Computed values

Formula & Symmetry & Theory & Ru 4d electron count per atom (filled states) & VBM-referenced center of mass of the occupied Ru 4d partial DOS [eV] & H 1s electron count per atom (filled states) & VBM-referenced center of mass of the occupied H 1s partial DOS [eV] & C 2p electron count per atom (filled states) & VBM-referenced center of mass of the occupied C 2p partial DOS [eV] \\
\hline
triclinic C8H10Cl2O2Ru & P-1 & r2SCAN+rVV10 & 6.7 & -1.70 & 0.7 & -6.43 & 2.8 & -5.97 \\